According to HSE06+D3(BJ)//r2SCAN+rVV10, hydroxylated α-Al2O3(0001), with 15.3 bridging OH per nm² (remark: a thin slab's edges, which may be those of its other face) has a valence band maximum relative to the vacuum level of -6.32 eV and a conduction band minimum relative to the vacuum level of -0.63 eV. According to HSE06+D3(BJ)//r2SCAN+rVV10, monolayer 1T-PtS2 (remark: a thin slab's edges, which may be those of its other face) has a valence band maximum relative to the vacuum level of -7.04 eV and a conduction band minimum relative to the vacuum level of -4.33 eV.